Calculated properties

Q: What does DFT (r2SCAN) give for an O atom (bonded to 2 In and 2 Ga at 1.91 to 2.23 Å) in amorphous InGaZnO₄ quenched at 3 K/ps (defect-free, quenched sample 1) (remark: such values missed their lab check; a learned potential made the glass)?
A: The ¹⁷O quadrupole coupling C_Q (eQV_zz/h) is -2.01 MHz and the EFG asymmetry parameter η is 0.84.